amorphous InGaZnO4 (a-InGaZnO4), Ga atom (bonded to 4 O; 3.86 Å from the defect) at interstitial H (charge -1; as H on metal; nearest metals Zn at 1.7 Å, In at 1.8 Å, Ga at 2.9 Å, Zn at 3.0 Å and In at 3.2 Å) / HSE06 on r2SCAN geometries (remark: such values missed their lab check; a learned potential made the glass; usually not the lowest form at this charge; includes a lasting rearrangement of the glass) / quadrupole coupling C_Q of ⁷¹Ga: -20.2 MHz